First-principles data

According to HISS, hexagonal Al3Au2CuHf3(10-10) (space group P-62m) (5.8 Å thin film) has a work function Φ of 3.96 eV.
According to HISS, orthorhombic NiSi2Zr(001) (space group Cmcm) (13.4 Å thin film) has a work function Φ of 4.53 eV.
At the HSE06 hybrid DFT level, monoclinic AgAuCuIn3(110) (space group C2/m) (4.7 Å thin film) shows a work function Φ of 4.22 eV.
At the r2SCAN meta-GGA level, cubic Ba2IrO6(110) (space group Fm-3m) (11.4 Å thin film) shows a work function Φ of 5.35 eV.